Task: estimate the r²SCAN+rVV10 result for Cs3CePm2S6 in C2/m, #12.
Answer: net moment μ_net not counting the promethium 4f electrons 1 μB per formula unit and magnetization excluding the Pm 4f moments 0.032 T